First-principles data

PBEsol gives Sn2GeSiO8 (space group C2) (remark: doubtful: it includes the strain energy of another functional's geometry) an enthalpy of mixing ΔH_mix from the C2 end members Ge3SiO8 and Sn3SiO8 of -3.751 meV atom⁻¹.

r2SCAN gives SnGe2SiO8 (space group C2) (remark: doubtful: the cell and its end members may not have kept one structure) an enthalpy of mixing ΔH_mix from the C2 end members Ge3SiO8 and Sn3SiO8 of 45.19 meV atom⁻¹.